{"formula": "AsI3", "case": "sheet", "xc": "LAK", "electron affinity [eV]": 3.92}
{"formula": "SnZnSe2", "case": "2D sheet", "xc": "r²SCAN", "remark": "doubtful", "electron affinity [eV]": 4.88}